{"compound": "YZrN2", "space_group": "R-3m, no. 166", "system": "substitutional Hf on the Zr site (Hf_Zr), 1 in 7", "method": "HSE06", "near-Fermi-level density of states (DOS, window half-width ≈ 0.4 eV) [states/eV per atom]": 0.181}
{"compound": "HfTaS2Se2", "space_group": "P3m1, no. 156", "system": "substitutional P on the S site (P_S) (next to 3 Hf), 1 in 8", "method": "r2SCAN-L", "near-Fermi-level density of states (DOS, window half-width ≈ 0.4 eV) [states/eV per atom]": 0.373}
{"compound": "Hf2TaS5Te", "space_group": "P3m1, no. 156", "system": "substitutional Nb on the Hf site (Nb_Hf) (6-fold site), 1 in 8", "method": "r²SCAN", "near-Fermi-level density of states (DOS, window half-width ≈ 0.4 eV) [states/eV per atom]": 0.396}
{"compound": "LaCu2Ga3", "space_group": "P6/mmm, no. 191", "method": "HSE06", "near-Fermi-level density of states (DOS, window half-width ≈ 0.4 eV) [states/eV per atom]": 0.258}
{"compound": "ScPtPd6", "space_group": "P4/mmm, no. 123", "system": "neutral Pd on the Pt site (Pd_Pt), 32-atom cell", "method": "vdW-DF2", "near-Fermi-level density of states (DOS, window half-width ≈ 0.4 eV) [states/eV per atom]": 1.148}
{"compound": "Zr7C3N4", "space_group": "Cm, no. 8", "system": "substitutional Si on the C site (Si_C) (site 2 of 3), 1 in 9", "method": "r²SCAN", "near-Fermi-level density of states (DOS, window half-width ≈ 0.4 eV) [states/eV per atom]": 0.242}
{"compound": "IrGe4", "space_group": "P3121, no. 152", "system": "substitutional Mg on the Ge site (Mg_Ge) (site 2 of 3), 1 in 24", "method": "AM05", "near-Fermi-level density of states (DOS, window half-width ≈ 0.4 eV) [states/eV per atom]": 0.284}
{"compound": "RuRh2Ga3", "space_group": "P-3m1, no. 164", "system": "neutral Rh monovacancy (V_Rh) (site 3 of 3), 36-atom cell", "method": "rev-vdW-DF2", "near-Fermi-level density of states (DOS, window half-width ≈ 0.4 eV) [states/eV per atom]": 0.332}
{"compound": "TaPtCuZn", "space_group": "F-43m, no. 216", "system": "substitutional Fe on the Pt site (Fe_Pt), 1 in 8", "method": "r²SCAN", "near-Fermi-level density of states (DOS, window half-width ≈ 0.4 eV) [states/eV per atom]": 0.465}
{"compound": "RhCu5", "space_group": "R32, no. 155", "system": "neutral Cu monovacancy (V_Cu) (next to 10 Cu and 2 Rh), 24-atom cell", "method": "HSE12s", "near-Fermi-level density of states (DOS, window half-width ≈ 0.4 eV) [states/eV per atom]": 0.288}
{"compound": "DyTi2In4", "space_group": "I4/mmm", "method": "EV93", "remark": "doubtful: the cells may be in different spin or electronic states, so their differences needn't come from the stated change", "near-Fermi-level density of states (DOS, window half-width ≈ 0.4 eV) [states/eV per atom]": 1.487, "spin polarisation near the Fermi level [%]": -40.28, "largest local spin magnetic moment μ_spin [μ_B]": 4.587}
{"compound": "VIr2Co", "space_group": "P4/mmm, no. 123", "system": "substitutional Nb on the vanadium site (Nb_V), 1 in 8", "method": "r2SCAN+SOC", "near-Fermi-level density of states (DOS, window half-width ≈ 0.4 eV) [states/eV per atom]": 0.617}
{"compound": "Ba2Pb2TaNb3O12", "space_group": "I4mm", "method": "r²SCAN", "near-Fermi-level density of states (DOS, window half-width ≈ 0.4 eV) [states/eV per atom]": 0.300, "mixing enthalpy with respect to P4/mmm BaPbTa2O6 and P4/mmm BaPbNb2O6 [meV per atom]": -5.720}
{"compound": "TaPt6Ga", "space_group": "P4/mmm, no. 123", "system": "neutral Ta on the Ga site (Ta_Ga), 32-atom cell", "method": "HSE06", "near-Fermi-level density of states (DOS, window half-width ≈ 0.4 eV) [states/eV per atom]": 0.346}
{"compound": "TiTa4NbC6", "space_group": "P3m1, no. 156", "system": "neutral Ta monovacancy (V_Ta) (site 3 of 4), 48-atom cell", "method": "LDA", "near-Fermi-level density of states (DOS, window half-width ≈ 0.4 eV) [states/eV per atom]": 0.306}
{"compound": "Sr4Bi2Sb", "space_group": "I-42d", "system": "neutral Sr interstitial, 28-atom cell", "method": "HSE06", "near-Fermi-level density of states (DOS, window half-width ≈ 0.4 eV) [states/eV per atom]": 0.450}
{"compound": "HfRhPtZn", "space_group": "I-4m2", "system": "Ni substituting for Pt, 1 in 8", "method": "r²SCAN", "near-Fermi-level density of states (DOS, window half-width ≈ 0.4 eV) [states/eV per atom]": 0.292}
{"compound": "LaYRu2Zn", "space_group": "Cm, no. 8", "system": "substitutional Ti on the Y site (Ti_Y), 1 in 6", "method": "GGA-PBEsol", "near-Fermi-level density of states (DOS, window half-width ≈ 0.4 eV) [states/eV per atom]": 0.785}
{"compound": "Nb6NiCu", "space_group": "I4/mmm, no. 139", "method": "GGA-PBEsol", "near-Fermi-level density of states (DOS, window half-width ≈ 0.4 eV) [states/eV per atom]": 0.976}
{"compound": "ZnAg4", "space_group": "Immm, no. 71", "method": "r²SCAN", "near-Fermi-level density of states (DOS, window half-width ≈ 0.4 eV) [states/eV per atom]": 0.264}
{"compound": "HfPdAgIn", "space_group": "F-43m", "system": "Si substituting for In, 1 in 8", "method": "r²SCAN", "near-Fermi-level density of states (DOS, window half-width ≈ 0.4 eV) [states/eV per atom]": 0.341}
{"compound": "Co2Ag2CuRu", "space_group": "C2/m, no. 12", "method": "r²SCAN", "near-Fermi-level density of states (DOS, window half-width ≈ 0.4 eV) [states/eV per atom]": 0.598, "spin polarisation near the Fermi level [%]": -45.71, "largest local spin magnetic moment μ_spin [μ_B]": 2.085}
{"compound": "Mg2RuCoSb2", "space_group": "C2/c, no. 15", "system": "neutral Co monovacancy (V_Co), 24-atom cell", "method": "vdW-DF-cx", "near-Fermi-level density of states (DOS, window half-width ≈ 0.4 eV) [states/eV per atom]": 0.588, "total spin magnetic moment of the cell [μ_B]": 0.001, "largest local spin magnetic moment μ_spin [μ_B]": 0.001}
{"compound": "Pd3Au2Al", "space_group": "Cmmm, no. 65", "system": "substitutional Zn on the Pd site (Zn_Pd) (13-fold site), 16.7% Zn", "method": "GGA-PBEsol", "near-Fermi-level density of states (DOS, window half-width ≈ 0.4 eV) [states/eV per atom]": 0.298}